DFT results

| formula | space group | theory | result |
|---|---|---|---|
| Pa-Ni-Sn compound PaNiSn | F-43m, #216 | r2SCAN meta-GGA | max. atomic moment 0.58 Bohr magnetons; saturation magnetization 0.15 T; absolute spin polarisation at the Fermi level 29 %; energy gain of the FM state over the most stable alternative spin configuration 17.8 meV per magnetic atom |
| Re3AgBa6Li2N12 | P21/m, #11 | Meep, on r2SCAN with the gap of HSE06 | WGP extinction ratio at 193 nm 50.8 dB |